When the reaction 5/9 Al3Sc(s) + Al(CH3)2Cl(g) → 2/3 Al4C3(s) + 1/3 ScCl3(s) + 2/9 ScH2(s) + 25/9 H2(g) is calculated with RPBE//rev-vdW-DF2 (remark: this method missed its lab check, putting depositions too far uphill), the electronic energy change of the reaction, ΔE is 0.68 eV, the thermodynamic driving force as ΔG of reaction at 200 °C, each gas at 1 bar is -0.25 eV, the thermodynamic driving force as ΔG of reaction at 300 °C, each gas at 1 bar is -0.34 eV and the thermodynamic driving force as ΔG of reaction at 400 °C, each gas at 1 bar is -0.44 eV.

When the reaction Mo(CH2CHCHCH2)3(g) + 8 O2(g) → Mo(s) + CH2CHCHCH2(g) + 8 CO2(g) + 6 H2(g) is calculated with RPBE//rev-vdW-DF2 (remark: this method missed its lab check, putting depositions too far uphill), the electronic energy change of the reaction, ΔE is -32.44 eV, the thermodynamic driving force as ΔG of reaction at 200 °C, each gas at 1 bar is -36.90 eV, the thermodynamic driving force as ΔG of reaction at 300 °C, each gas at 1 bar is -37.65 eV and the thermodynamic driving force as ΔG of reaction at 400 °C, each gas at 1 bar is -38.41 eV.

When the reaction MoF6(g) + 7/4 Si2H6(g) → MoSi2(s) + 3/2 SiF4(g) + 21/4 H2(g) is calculated with optB88-vdW//rev-vdW-DF2 (remark: this method missed its lab check, putting depositions too far uphill), the electronic energy change of the reaction, ΔE is -7.77 eV, the thermodynamic driving force as ΔG of reaction at 200 °C, each gas at 1 bar is -9.75 eV, the thermodynamic driving force as ΔG of reaction at 300 °C, each gas at 1 bar is -10.12 eV and the thermodynamic driving force as ΔG of reaction at 400 °C, each gas at 1 bar is -10.50 eV.

When the reaction Ir(C2H4)2Cp(g) + 49/2 O3(g) → Ir(s) + 9 CO2(g) + 49/2 O2(g) + 13/2 H2O(g) is calculated with rev-vdW-DF2 (remark: this method missed its lab check, putting depositions too far uphill), the electronic energy change of the reaction, ΔE is -84.52 eV, the thermodynamic driving force as ΔG of reaction at 200 °C, each gas at 1 bar is -94.01 eV, the thermodynamic driving force as ΔG of reaction at 300 °C, each gas at 1 bar is -96.09 eV and the thermodynamic driving force as ΔG of reaction at 400 °C, each gas at 1 bar is -98.11 eV.

We ran rev-vdW-DF2 on the reaction 2 RuCp2(g) + 9 SiH2Cl2(g) → Ru2Si3(s) + 4 CpH(g) + 6 SiHCl3(g) + 4 H2(g) (remark: this method missed its lab check, putting depositions too far uphill) and found that its electronic energy change of the reaction, ΔE is -3.74 eV, its thermodynamic driving force as ΔG of reaction at 200 °C, each gas at 1 bar is -5.31 eV, its thermodynamic driving force as ΔG of reaction at 300 °C, each gas at 1 bar is -5.65 eV and its thermodynamic driving force as ΔG of reaction at 400 °C, each gas at 1 bar is -5.98 eV.

We ran rev-vdW-DF2 on the reaction 2 NiCp2(g) + 3/2 SiH3Cl(g) → Ni2Si(s) + 4 CpH(g) + 1/2 SiHCl3(g) (remark: this method missed its lab check, putting depositions too far uphill) and found that its electronic energy change of the reaction, ΔE is -3.73 eV, its thermodynamic driving force as ΔG of reaction at 200 °C, each gas at 1 bar is -4.17 eV, its thermodynamic driving force as ΔG of reaction at 300 °C, each gas at 1 bar is -4.31 eV and its thermodynamic driving force as ΔG of reaction at 400 °C, each gas at 1 bar is -4.43 eV.

We ran RPBE//rev-vdW-DF2 on the reaction 3 MoO2Br2(g) + 10 SiCl4(g) + 20 H2(g) → Mo3Si(s) + 3 SiBr2(g) + 6 SiO(g) + 40 HCl(g) (remark: this method missed its lab check, putting depositions too far uphill) and found that its electronic energy change of the reaction, ΔE is 36.62 eV, its thermodynamic driving force as ΔG of reaction at 200 °C, each gas at 1 bar is 23.58 eV, its thermodynamic driving force as ΔG of reaction at 300 °C, each gas at 1 bar is 20.91 eV and its thermodynamic driving force as ΔG of reaction at 400 °C, each gas at 1 bar is 18.28 eV.

We ran optB88-vdW//rev-vdW-DF2 on Ru(s) formation from RuCl4(g) and 2 SiH4(g) with 2 SiCl2(g) and 4 H2(g) as by-products (remark: this method missed its lab check, putting depositions too far uphill) and found that its electronic energy change of the reaction, ΔE is -2.14 eV, its thermodynamic driving force as ΔG of reaction at 200 °C, each gas at 1 bar is -4.10 eV, its thermodynamic driving force as ΔG of reaction at 300 °C, each gas at 1 bar is -4.47 eV and its thermodynamic driving force as ΔG of reaction at 400 °C, each gas at 1 bar is -4.85 eV.